- GaAlSb₂ (P4̄m2, No. 115), cobalt replacing gallium, ordered phase of the alloy: r2SCAN+rVV10 distance from the Co atom to its nearest neighbour, Sb (charge 0) 2.52 Å, displacement of the Co atom from the lattice site (charge 0) 0.04 Å, distance from the Co atom to its nearest neighbour, Sb (charge -1) 2.54 Å, displacement of the Co atom from the lattice site (charge -1) 0.03 Å